{"formula": "amorphous InGaZnO₄ surface model (OH coverage = 6.9 nm⁻²)", "case": "band of the twist of SiH2 bonded to two O (mixed with the torsion of OH bonded to Si; one mode per cell) at the reacting site after the step O-SiH2(NEt2)* + H2O → O-SiH2(OH)* + HNEt2 (earlier: SiH2(NEt2)2 binds at O-H and loses NEt2 as HNEt2), 1.2 nm² cell", "xc": "DFT (PBEsol)", "remark": "such values missed their lab check in r2SCAN+rVV10; one small patch, and a learned potential made the glass; the product may have lower forms", "harmonic vibrational wavenumber ν̃ [1/cm]": 697}
{"formula": "inward diffusion of N at the stepped Ir(211) surface", "case": "the most weakly bound atom of an adsorbed layer of 9.6 N atoms/nm² (7 per cell), with the others left on the surface, from its most stable site on the surface to that up to 2.15 Å deep", "xc": "BEEF-vdW on rescaled rev-vdW-DF2 geometries", "remark": "not checked against measurements; metastable, as a structure with two adatoms bonded lies lower", "overall activation barrier E_a (not ZPE-corrected) [eV]": 1.52}
{"formula": "hafnon (HfSiO₄)", "case": "Pd diffusing interstitially, path: the lowest for long-range travel along one line, charge +2", "xc": "r2SCAN meta-GGA", "remark": "not checked against measurements", "lowest eigenvalue of the saddle-point elastic dipole tensor relative to the orientation-averaged ground state (positive for lattice expansion) [eV]": -3.2, "middle principal value of the elastic dipole difference between the transition state and the orientational average of the ground state, positive for expansion [eV]": 1.3, "ΔP_max, largest principal elastic dipole of the transition state after subtracting the orientation-averaged ground-state dipole (positive for dilatation of the crystal) [eV]": 1.9}
{"formula": "NH-terminated TiN(111) (1 ML of NH on the sites of the next N layer)", "case": "C atom (in C9H21O3Ti; bonded to 3 H and C; one of 6 alike) of the adsorbed product of the step N-H* + Ti(OiPr)4 → N-Ti(OiPr)3* + iPrOH, coverage 1.08 per nm²", "xc": "r²SCAN on r²SCAN+rVV10 geometries", "remark": "an idealized termination; the product may have lower forms; the hole is probably overscreened in this small cell", "final-state partial charge on C from Bader analysis, including the charge of the core hole [e]": -1.12, "extra electrons in the adsorbate's Bader volumes with the core hole relative to the ground state (overestimate of charge transfer)": 0.60}
{"formula": "quartz (SiO₂)", "sg": "P3₂21, no. 154", "case": "B(Si)–Naᵢ pair, charge +1, spin 1/2, about C1 symmetry, nucleus: Si with 4 O at 1.59 to 1.67 Å, 1.67 Å from the atom with the most spin", "xc": "HSE06 hybrid DFT", "remark": "not fully relaxed; the isotropic part lacks core polarization", "²⁹Si a_iso [MHz]": 34.5, "²⁹Si dipolar hyperfine coupling T (A∥ = a_iso + 2T) [MHz]": -0.79}
{"formula": "amorphous In₂O₃", "case": "O atom (bonded to 4 In; 2.90 Å from the defect) at interstitial H (charge -1; as a hydroxyl; nearest metals In at 2.6 Å, In at 2.7 Å, In at 2.7 Å, In at 2.7 Å and In at 2.9 Å)", "xc": "LAK on r²SCAN geometries", "remark": "such values missed their lab check; a learned potential made the glass; it may ionize in a larger cell; metals trap two of the electrons, and in HSE06 such forms are almost never as stable as charge +1; the sign means little, as η is near 1", "¹⁷O QCC (C_Q) [MHz]": 1.96}
{"formula": "fluorinated ZnO(101̄0) surface of wurtzite, 11.9 F per nm²", "case": "F atom (in F6W; bonded to W, and to Zn of the surface; one of 3 alike) of reacted WF6 (split into F5W (on O and Zn) and F (on Zn)), coverage 0.75 per nm²", "xc": "PBEsol ΔSCF on r²SCAN+rVV10 geometries", "remark": "not checked against measurements; the surface is metastable, as it has a lower form; other products may be lower", "F 1s core-level shift (CLS) from the line of F bound to W in gas-phase WF₆ [eV]": -1.50}
{"formula": "AlN(0001) slab with three F adatoms per four first-layer Al atoms", "case": "surface F atom (bonded to Al, and to In of the adsorbate; 0.1 Å below the adsorbate-free surface's top heavy atom; one of 2 alike) beside reacted InMe3 (split into C2H6In (on Al and F) and CH3 (on Al)), coverage 1.00 per nm²", "xc": "r²SCAN on r²SCAN+rVV10 geometries", "remark": "the slab has an unscreened polarization field; other products may be lower", "ground-state partial charge on F from Bader analysis [e]": -0.85, "final-state partial charge on F from Bader analysis, including the charge of the core hole [e]": -0.05, "spread of initial-state F 1s binding-energy shifts over like sites (maximum minus minimum) [eV]": 0.06}
{"formula": "Zn₂SnO₄", "sg": "P4₁22, no. 91", "case": "Pt(Sn)", "xc": "DD-RSH-CAM", "shortest Pt–O bond length, q = +1 [Å]": 1.92, "displacement of Pt from the lattice site in charge state +1 [Å]": 0.05, "shortest Pt–O bond length, q = 0 [Å]": 1.99, "displacement of Pt from the lattice site in charge state 0 [Å]": 0.06}
{"formula": "H₂O₂ on hydroxylated monoclinic HfO₂(001) with 7.6 bridging OH per nm²", "case": "coverage 0.95 per nm², intact", "xc": "r²SCAN+rVV10", "remark": "not checked against measurements", "binding energy to the surface (negative if bound) [eV]": -1.29}
{"formula": "individual copper atom adsorbed on the (111) surface of platinum under an equibiaxial compressive strain of 3%", "xc": "transition-state theory on RPBE with r²SCAN+rVV10's prefactor", "remark": "not checked against measurements; only a scale, as the barrier is under 3 kT", "site-to-site jump frequency per path along the easiest direction at 400 °C [s⁻¹]": 2.2e+11}
{"formula": "zinc-blende AlSb", "case": "N(Sb), charge -1, 1 unpaired electron", "xc": "PBEsol (partly with r²SCAN force constants) + T-matrix", "remark": "not checked against measurements; the defect's scattering is probably a little low; a charged defect's resonance can depend on the cell's size; leaves out scattering by the defect's spin or reorientation", "lowest phonon scattering resonance frequency (sharp or broad) from phase-shift analysis [THz]": 2.8}
{"formula": "clean rutile TiO₂(110)", "case": "C atom (in C2H5; bonded to 3 H and C) of the adsorbed product of the step ZnEt2 → ZnEt* + Et*, coverage 0.87 per nm²", "xc": "PBEsol ΔSCF on r²SCAN+rVV10 geometries", "remark": "not checked against measurements; the product may have lower forms", "C 1s chemical shift with respect to C bonded to 3 H and C in diethylzinc vapor [eV]": -0.56}
{"formula": "interstitial O near the interface of amorphous Al2O3 on amorphous InGa3Zn2O8", "case": "6.9 Å into the amorphous InGa3Zn2O8 from interface 2, bonded to 2 O at charge +2, bonded to 1 Ga + 2 In at charge -2", "xc": "HSE06 hybrid DFT", "remark": "one site in one model; the defect moves or rebonds away from this site; its depth differs with its charge", "net spin moment of the cell at charge -2 [μB]": 0.00, "nearest-neighbor distance of the O atom, to Ga, charge state -2 [Å]": 1.825, "IAO-based partial atomic charge on O at total charge -2 [e]": -0.80}
{"formula": "lutetium-doped o-HfO₂ (Pbcn), dopant content 6.25% of cation sites, compensating oxygen-vacancy content 1.56% of oxygen sites", "case": "clamped to the polar phase's (001) plane at -2% biaxial strain, in its own lowest orientation, one quasi-random Hf30Lu2O63 cell", "xc": "r2SCAN meta-GGA", "remark": "not checked against measurements", "calculated band-gap energy (counting any defect levels) [eV]": 4.04}
{"formula": "the reaction Ti(C6H6)2* → Ti(cyclo[CCHCHCHCHCH])(C6H6)* + H* on Si-terminated C54-TiSi2(111) precovered with 17.6 Ti per nm²", "case": "1.82 nm² cell", "xc": "rev-vdW-DF2", "remark": "this method missed its lab check on clean surfaces' barriers; the surface itself rearranges", "transition-state level on the energy profile, with the gas-phase reactant as zero [eV]": -4.08, "transition-state energy relative to that on the clean surface, both referenced to the gas phase [eV]": -3.60}
{"formula": "V₂AlC", "sg": "P6₃/mmc, no. 194", "case": "Ni diffusion via vacancies, on Al's site, paired with a vacancy of Al", "xc": "RPBE on r²SCAN geometries", "remark": "the same calculation in r2SCAN missed its lab check", "activation energy of diffusion at a fixed vacancy concentration [eV]": 0.90}
{"formula": "cleavage of the Sc–O bond by H₂O₂ (O–O bond retained) in water for the ScF₂(H₂O)-OSc(OH)₂(H₂O) cluster model of Sc₂O₃", "case": "3 further explicit waters, etchant at 1 mol/L, an alternative to the lowest path found, a path on which the metal first binds the new group", "xc": "ωB97M-V/C-PCM//B3LYP-D4", "remark": "this method missed its lab check; the metal has fewer neighbors than in many solids, so may react far more easily than its film; the metal may hold too few waters; ωB97M-V's barriers on metals are below measured ones; forms with a further bridge, which can be much lower, were left out", "largest free energy barrier at 25 °C measured from the reactants or any preceding minimum [kJ/mol]": 50.9}
{"formula": "gas-phase dissociative electron attachment e⁻ + Mo(CO)5(NMe3) → Mo(CO)4(NMe3)⁻ + CO", "xc": "PBE0-D3(BJ)//ωB97X-D3(BJ)", "remark": "not checked against measurements", "thermodynamic threshold (T = 0 K) [eV]": 0.43}
{"formula": "Ni₃Sn₄", "sg": "C2/m, no. 12", "case": "Ni3Sn4-type structure, axes b < c < a, β = 105°, in tension along [100], other stresses relaxed", "xc": "RPBE", "remark": "not checked against measurements", "nominal tensile strain at the stress maximum [%]": 12.1}
{"formula": "sapphire (Al₂O₃)", "case": "Ca(Al)–Zr(Al) pair, charge +2, spin 1, about C1 symmetry, nucleus: Ca with 6 O at 2.06 to 2.37 Å, part of the defect, 4.08 Å from the atom with the most spin", "xc": "DD-PBE0 on HSE06 geometries", "remark": "the isotropic part lacks core polarization", "isotropic ⁴³Ca hyperfine coupling a [MHz]": -13.3, "anisotropic ⁴³Ca hyperfine constant b (A∥ = a + 2b) [MHz]": -1.76}
{"formula": "amorphous In-Zn oxide (In:Zn = 1:2)", "case": "Zn atom (neighbours O at 1.94, 2.03, 2.08, 2.11 and 2.16 Å; nearest metal Zn at 2.68 Å; 2.79 Å from the defect) at interstitial H (charge +1; as a hydroxyl; nearest metals Zn at 2.2 Å, In at 2.5 Å, In at 2.7 Å, Zn at 2.8 Å and Zn at 2.9 Å)", "xc": "r2SCAN meta-GGA", "remark": "such values missed their lab check; a learned potential made the glass", "C_Q (e²qQ/h) of ⁶⁷Zn [MHz]": -13.9, "electric-field-gradient (EFG) asymmetry η": 0.78}
{"formula": "bond scission in HCOOH* to give HCO* and OH* on Ru(0001) with a pre-existing CO adlayer of density 5.9 nm⁻²", "case": "1.02 nm² cell", "xc": "r²SCAN+rVV10//rev-vdW-DF2", "remark": "not checked against measurements; an adsorbed state may be short-lived", "reaction energy at infinite separation of the adsorbed species [eV]": -0.44}
{"formula": "O vacancy with added H near the SiO₂/Si(001) interface", "case": "1.1 Å into the amorphous SiO2 from interface 1", "xc": "TASK", "remark": "one site in one model; one charge is only metastable; the same calculation in HSE06 missed its lab check", "defect level (+1/0) above E_V of silicon [eV]": 1.44, "defect level (+1/-1) above E_V of silicon [eV]": 1.41, "defect level (0/-1) above E_V of silicon [eV]": 1.39}